Gd2Si2O7 (gadolinium pyrosilicate) (P2_1/c), V_O× defect (site 4 of 4), 44-atom host supercell / DFT (r2SCAN) / total magnetization of the cell 56 Bohr magnetons / largest atomic spin magnetic moment 6.922 Bohr magnetons
Ru3Sb2Ti2 (R3m) / DFT (r2SCAN) / harmonic mean of the directional hole effective masses 0.633 m_e
AlCdCuHgSe4 (I-4) / DFT (r2SCAN) / harmonic mean of the directional hole effective masses 0.212 m_e / arithmetic mean of the Voigt and Reuss shear moduli 21.23 GPa / Young's modulus E in the Hill approximation 56.98 GPa / C11 78.17 GPa / C12 51.45 GPa / C13 51.46 GPa
(100)-oriented InPd2Th2 surface (P4/mbm), slab thickness = 3.9 Å / BEEF-vdW / density of states within about 0.2 eV of the Fermi energy 1.379 states/eV per atom
HfIn4Pd8Sb4Ti6Zr (C2) / hybrid DFT (HSE06) / volume 19.9 Å^3/atom
Al7As5Sb2 (Imm2) / SevenNet-l3i5+D3(BJ) (machine-learned potential) / formation energy -0.31 eV atom⁻¹
C7Hf4Zr3 (R-3m), Zr_Hf× defect (site 1 of 2), 42-atom host supercell / MS-B86bl / density of states within about 0.4 eV of the Fermi energy 0.145 states/eV per atom
HfLa3Sb5 (P6_3/mcm), V_La× defect, 36-atom host supercell / DFT (r2SCAN) / density of states within about 0.4 eV of the Fermi energy 0.401 states/eV per atom
CaLaPt4Sn2 (P-6m2), Pb substituting for Sn, 1 in 8 / DFT (r2SCAN) / ΔE_sub 0.75 eV
Ti3Ni2Si4 (C2/m), (001) surface, 20.4 Å film / DFT (r2SCAN) / density of states within about 0.2 eV of the Fermi energy 0.497 states/eV per atom
BaBiSbB2O7 (R3) / DFT (PBEsol) / CBM effective mass 0.60 m_e
(110)-oriented CGeSi surface (I4_1md), slab thickness = 14.2 Å / vdW-DF2 / ionization potential 5.32 eV
Y2GaSi2 (P4/mbm), Sn substituting for Ga, 1 in 6 / DFT-LDA / density of states within about 0.4 eV of the Fermi energy 0.388 states/eV per atom
ScRu2P2 (I4/mmm) / DFT (r2SCAN) / lattice constant a 3.989 Å / c lattice constant 9.221 Å / density 6.994 g cm⁻³ / ⟨dNN⟩ 2.434 Å / shortest interatomic distance 2.249 Å
BaLa2Ru6Sb6 (Fmmm) / DFT (r2SCAN) / volume 22.6 Å^3/atom
AuGe3Sr2 (Fmmm), Cd_Au defect, sublattice concentration 1/4 / DFT (r2SCAN) / lattice constant a 8.706 Å / lattice constant b 9.330 Å / c lattice constant 14.98 Å / mean distance between the dopant and its 3 nearest neighbours 2.577 Å / relative change in volume per atom 1.254 %